* GeHf₃O₈ [P4̄3m]: r2SCAN+rVV10 bulk modulus 253 GPa
* MgZnGa2 [Pnma]: r2SCAN density 5.51 g/cm³, energy above competing phases 35 meV/atom, cohesive energy 2.30 eV/atom, states at Fermi level 0.26 per eV per atom
* InSe [P63mc], temperature: 600, bands: hse06, carriers: electrons, doping: 19: AMSET without the carriers' screening of phonons (r2SCAN's bands fitted to HSE06's, with spin-orbit coupling) mobility of electrons at 600 K by AMSET 219 cm²/(V s), mobility of electrons at 600 K by AMSET along the second-best axis 197 cm²/(V s), share of polar phonons in the pure crystal's scattering of electrons at 600 K 95 %, rate at which polar phonons scatter electrons in the pure crystal at 600 K 53.0 per ps, mobility with 10¹⁹ electrons per cm³ at 600 K by AMSET 149 cm²/(V s), conductivity with 10¹⁹ electrons per cm³ at 600 K by AMSET 238 S/cm
* Ta₁₁W₅(101) surface [Pm]: r2SCAN+rVV10 surface energy 3.18 J/m2
* HgMgP₄Si₂ [I4̄]: r2SCAN lattice thermal conductivity in its best direction at 300 K by the Boltzmann equation in r2SCAN 7.28 W/(m K), rise in the lattice thermal conductivity in r2SCAN at 300 K with one isotope of each element 1.3 %
* CuTe₂Y [P3m1], temperature: 300: r2SCAN+rVV10 lattice thermal conductivity in its best direction at 300 K by the Boltzmann equation in r2SCAN 4.59 W/(m K), mean lattice thermal conductivity with one isotope of each element at 300 K by the Boltzmann equation in r2SCAN 4.18 W/(m K), share of the heat-carrying phonons' scattering that is by four-phonon collisions at 300 K by the Boltzmann equation in r2SCAN 10.6 %, free path beyond which half of the heat is carried at 300 K by the Boltzmann equation in r2SCAN 54.0 nm, lattice thermal conductivity along a at 300 K by the Boltzmann equation in r2SCAN 4.59 W/(m K), lattice thermal conductivity along b at 300 K by the Boltzmann equation in r2SCAN 4.59 W/(m K)
* ceria (CeO₂) [Fm3̄m]: r2SCAN+U share of the heat-carrying phonons' scattering that is by four-phonon collisions at 300 K by the Boltzmann equation in r2SCAN+U 4.7 %, rise in the lattice thermal conductivity in r2SCAN+U at 300 K with one isotope of each element 0.2 %
* LiBaGe2 [Pnma]: r2SCAN bulk modulus 39 GPa